{"formula": "Cu4LaPd8", "sg": "I4/mmm", "xc": "DFT (r2SCAN)", "shortest Cu–Cu distance [Å]": 2.50, "nearest-neighbour bond length d(Pd–Cu) [Å]": 2.56, "nearest-neighbour bond length d(La–Pd) [Å]": 3.10}
{"formula": "NiPdSc2", "sg": "P4/mmm", "xc": "DFT (r2SCAN)", "position of the reflectivity dip [nm]": 460, "reflectivity at the dip [%]": 31}